Simulation summary

r²SCAN+SOC gives V_Y^{0} (site 1 of 2) in tetragonal Y3AgGa12 (P4/mmm) (supercell size: 32 atoms) a density of states N(E) averaged over approximately E_F ± 0.4 eV of 0.358 states/eV per atom.